First-principles data

RbKPdTe2 in Imm2, wavelength: 10600 by at 10600 nm, r²SCAN carried to HSE06's gap by Miller's rule → largest phase-matched effective d at 10600 nm 0.87 pm/V, phase-matched d²/n³ at 10600 nm 0.07 pm²/V², powder's d at 10600 nm 1.69 pm/V, largest d for like polarisations at 10600 nm 2.76 pm/V